Calculated properties

[r2SCAN+rVV10] polar orthorhombic (Pca21) ZrO2 with Sr on 6.25% of the cation sites and compensating vacancies on 3.12% of the O sites, (001) film at +2% biaxial strain, one quasi-random Zr30Sr2O62 cell, lowest unconstrained path found for polarization reversal in 32 formula units (remark: not checked against measurements): ferroelectric switching energy barrier = 31.7 meV per formula unit
[DFT-r2SCAN] cubic trinickel silicide (space group Pm-3m, cubic), tantalum substitutional on silicon (Ta_Si): Bader charge on Ta = 1.35 e, magnetic moment on the Ta atom = 0 μ_B, relaxation volume ΔV_rel = 6.7 Å^3, shortest tantalum-nickel distance = 2.50 angstrom
[rev-vdW-DF2] Al/Rh-terminated RhAl(110) with one Rh atom 4.3 Å below the surface replaced by Pd: height of Pd relative to the top atomic plane of the clean surface = -4.32 angstrom, Pd off-centering distance = 0.01 angstrom, r(Pd–nearest Al) = 2.62 angstrom, r(Pd–nearest Rh) = 2.95 angstrom, Bader charge on Pd = -1.51 e, largest atomic displacement in the host lattice = 0.05 angstrom
[optB86b-vdW on r2SCAN geometries] Mo3Al (space group Pm-3n), dissolved Y, rich limits set by the pure elements or spontaneous vacancies, ignoring other compounds (remark: the same calculation in r2SCAN missed its lab check): Q (V_Mo mechanism, equilibrium, Mo-rich, from the most stable site) = 6.02 eV, activation energy for Mo-vacancy-mediated diffusion at equilibrium under Al-rich conditions, referenced to the most stable site = 5.72 eV
[r2SCAN molecular dynamics] initially bare TiN(100), then modified (N replaced by 3 F: 2.8 per nm²), recoil ejection of F from the surface, kick along the outward normal to the F atom, which has 4 F-Ti bonds to the surface and lies 2.13 Å below the highest atom, 0.71 nm² cell at 0 K, one trajectory after a recoil of 7.93 eV (remark: the fragment may still share charge with the slab where its flight was stopped): potential energy change ΔV at 54.36 fs along the trajectory = 5.09 eV, potential energy change ΔV at 65.52 fs along the trajectory = 5.34 eV
[RPBE] tellurium diffusion along the Σ11 (113)[1-10] symmetric tilt grain boundary in face-centered cubic rhodium (remark: the same calculation in r2SCAN missed its lab check): total activation energy for diffusion along [1-10] = 2.02 eV, total activation energy for diffusion along [33-2] = 2.81 eV, activation energy difference relative to bulk diffusion, along the easiest direction = -0.89 eV, lowest grain-boundary diffusion activation energy relative to bulk, including the segregation energy = -1.33 eV
[HSE06-D3(BJ)//r2SCAN+rVV10] H-Ge(110) surface with each top Ge atom singly terminated, etch step (*Ge)GeH3 → *GeH + GeH2(g) (GeH2 leaving; once the site has reacted with 2 H2), cell area 1.36 nm² (remark: its k-points omit Γ, so the gap may be too wide): computed electronic gap of the starting thin slab model, counting surface states = 2.48 eV, energy of the highest occupied state of the initial slab, referenced to vacuum = -5.16 eV, vacuum-aligned LUMO level of the starting slab = -2.68 eV
[DFT-HSE06] corundum (aluminum oxide), tungsten substitutional on aluminum (W_Al), total magnetic moment 2 μB for q = -1 and 1 μB for q = -2 (remark: one charge is never the lowest (negative U); a lower state was found; such barriers missed their lab check, and real ones can be far lower): classical e⁻ capture barrier (CCD curve crossing, q_initial = -1) = 0.51 eV
[DFT-r2SCAN] amorphous gallium zinc oxide with an atomic Ga:Zn ratio of 1:1, Ga atom (bonded to 4 O; 3.16 Å from the defect) at an O vacancy holding one H (charge -1; as H on metal; the missing O was bonded to 2 Ga and 1 Zn; nearest metals Ga at 1.9 Å, Zn at 2.1 Å, Ga at 2.6 Å, Zn at 3.0 Å and Zn at 3.1 Å) (remark: such values missed their lab check; a learned potential made the glass; metals trap two of the electrons): C_Q (e²qQ/h) of ⁷¹Ga = 17.8 MHz, η (EFG) = 0.26
[LDA on r2SCAN+rVV10 geometries] vacuum-separated ZrO2 (001) slab containing 3 cation planes and constructed from the non-centrosymmetric orthorhombic structure (space group Pca2_1), spontaneous polarization along c, positive termination takes up 1 OH⁻ and negative termination 1 H⁺, both per 27 Å² (remark: not checked against measurements; the bare film is only metastable): energy of reaction of the pristine film with H2O, per charge pair formed on its faces (negative if exothermic) = -3.577 eV
[r2SCAN+rVV10 on rescaled rev-vdW-DF2 geometries] outward diffusion of F at the Si-terminated PtSi(011) surface, axes b < a < c, the most weakly bound atom of an adsorbed layer of 5.1 F atoms/nm² (4 per cell), with the others left on the surface, from its most stable site 2.37 to 4.73 Å deep to that up to 2.37 Å deep (remark: not checked against measurements): overall activation energy (no ZPE) = 1.42 eV
[LC-ωPBE-D3(BJ)/SMD//B3LYP-D4] aqueous oxidation of the Si-Sb bond of Si(OH)3-SbH2 (a cluster model of antimony-doped silicon) by HO2⁻, multistep oxidation in 1 M etchant with 3 extra explicit solvent waters (remark: this method missed its lab check; the change with temperature is unreliable): lg(k/s⁻¹) per bond from Eyring theory at 80 °C and c(etchant) = 1 mol/L = 6.3
[ωB97M-V/SMD//B3LYP-D4 with no outer waters] aqueous conversion of [Bi(C2H5O7P2)(H2O)4] (roughly pentagonal bipyramidal, singlet, ligand bound by 1 alcohol O and 2 phosphoryl O, protonated at phosphoryl O ×2) to [Bi(C2H5O7P2)(H2O)3] (square pyramidal, singlet, ligand bound by 2 phosphoryl O, protonated at alcohol O and phosphoryl O), balanced by liquid water; ligand, in any protonation state: 1-hydroxyethane-1,1-diphosphonate (remark: not checked against measurements): ΔG° at 25 °C = 9.7 kJ/mol
[rev-vdW-DF2] α-cristobalite SiO2(101) with 4.9 single silanols per nm², band of the Si-O stretch of OH bonded to Si (mixed with the motion of the slab's own bonds; bend of OH bonded to Si; the higher in wavenumber of 2 such; 3 modes per cell) at the reacting site after the step La-O-H* + HfCl4 → La-O-HfCl3* + HCl (earlier: LaCp3 binds at O-H and loses Cp as CpH, then H2O replaces the grafted group's Cp with OH, releasing CpH (twice)), 1.6 nm² cell (remark: such values missed their lab check in r2SCAN+rVV10; the product may have lower forms): harmonic freq. (intensity-weighted avg.) = 943 cm-1
[DFT-HSE06] O vacancy with added 2 H near the interface of SiO2 on Si(001) (model 3), in the silicon, 0.3 Å away from interface 1 (remark: one site in one model; shallow levels aren't counted): charge state of lowest formation energy over the whole Si band gap = 0.00 e
[r2SCAN+rVV10] single Na adatom on the Al(100) surface: shortest distance to an Al atom at the transition state of the lowest-barrier hop = 2.99 angstrom, saddle-point height over the outermost atom of the clean surface, lowest-energy hopping path = 2.51 angstrom, abs(m_s) of the adatom from Hirshfeld partitioning, saddle point of the lowest-barrier hop = 0.00 μ_B
[DFT-r2SCAN] As vacancy near the interface of Al2O3 on an As-terminated GaAs(001) surface, 3.6 Å into the GaAs from interface 1, the upper As-terminated (001) face of GaAs against Al2O3, at a site bonded to 4 Ga, Fermi level at the VBM of GaAs, against grey As (remark: one site in one model; the defect moves or rebonds away from this site; not converged with the cell's size; not checked against measurements): formation energy (q = -2) = 4.29 eV, formation energy (q = -3) = 5.05 eV
[r2SCAN+rVV10] Ba,Mo-codoped polar orthorhombic ZrO2 (Pca2₁) with 3.12% Ba and 3.12% Mo on the cation sites, stress-free, one Zr30BaMoO64 SQS, monodomain, 1 = long axis, 3 = polarization direction with fluorite as the nonpolar reference (remark: not checked against measurements): effective piezoelectric coefficient d33,f of a clamped film along c = -6.80 pm/V
[DFT-r2SCAN] orthorhombic palladium monosilicide (space group Pnma, orthorhombic), free-standing (010) slab, 0.69 nm thick,, thickness of 4 atomic planes (remark: this method missed its lab check on elements' work functions): WF = 4.66 eV
[G0W0@ωB97X-D3(BJ)//ωB97X-D3(BJ)] gaseous Ge(OH)(dmamp), name: (1-dimethylamino-2-methyl-2-propoxo)(hydroxo)germanium: BE of occupied level 1 (levels counted from the highest, degeneracies grouped) = 8.4 eV, BE of occupied level 2 (levels counted from the highest, degeneracies grouped) = 9.4 eV, BE of occupied level 3 (levels counted from the highest, degeneracies grouped) = 10.1 eV, BE of occupied level 4 (levels counted from the highest, degeneracies grouped) = 10.7 eV, BE of occupied level 5 (levels counted from the highest, degeneracies grouped) = 11.2 eV, BE of occupied level 6 (levels counted from the highest, degeneracies grouped) = 12.3 eV
[optB88-vdW//rev-vdW-DF2] surface reaction CH3CH2I_ads → C2H5_ads + I_ads on Ru(0001) with 2.0 × 10¹⁴ cm⁻² of preadsorbed CH2CHCHCH2, supercell area of 1.02 nm² (remark: the same calculation in rev-vdW-DF2 missed its lab check on clean surfaces' barriers; the barrier may be too low, as DFT didn't follow the whole path): E_TS − E_IS, with the adsorbed reactant as initial state = 0.23 eV, E_a of the reverse step, with the products adsorbed apart as the reference = 1.82 eV
[DFT-r2SCAN] amorphous In-Ga-Zn oxide (In:Ga:Zn = 1:2:1), Ga atom (bonded to 4 O; 3.78 Å from the defect) at an O vacancy (charge +2; the missing O was bonded to 1 In and 2 Ga; nearest metals Ga at 2.1 Å, Ga at 2.3 Å, In at 3.2 Å, In at 3.4 Å and Ga at 3.5 Å) (remark: not checked against measurements; a learned potential made the glass; the structure isn't a minimum in HSE06; includes a lasting rearrangement of the glass; without the cell's charged background, about 0.2 eV higher per unit of positive charge; with the core hole its sign may differ): ΔE_B(Ga 1s, initial state) with respect to the pristine-film Ga average = 0.15 eV, initial-state Ga 1s core-level binding energy shift relative to the same atom in the defect-free structure = -0.01 eV
[DD-r2SCAN] cubic scandia (space group Ia-3, cubic), nitrogen substitutional on oxygen (N_O), net magnetization 1 μB (q = +4), 2 μB (q = +3), metastable geometry for q = +4 (remark: may be a broken-symmetry spin state; one charge is never the lowest (negative U); an unsure charge correction; the carrier changes its orbital on the way; from an extrapolated curve; such barriers missed their lab check, and real ones can be far lower): classical hole-capture energy barrier from the crossing of the configuration-coordinate curves, initial charge +3 = 0.11 eV
[harmonic transition-state theory on optB88-vdW//rev-vdW-DF2] SiH3N(CH3)2(a) → SiH2N(CH3)2(a) + H(a) on Si-terminated Mo3Si(110) predosed to a coverage of 14.8 F atoms/nm², supercell area of 1.35 nm² (remark: the same calculation in rev-vdW-DF2 missed its lab check on clean surfaces' barriers; the surface itself rearranges; counts from the reactant's rearranged layer; the top may be too high, as its layer is in a higher form than the reactant's; may include a further rebuilding of the surface; any barrier to entering the layer is left out; the saddle is mainly another motion than the bond's breaking; may be too fast, as any rise to the separated fragments isn't counted): log10 γ (reaction probability per gas-phase collision with the surface, no blocking by the layer, 300 °C) = -8.3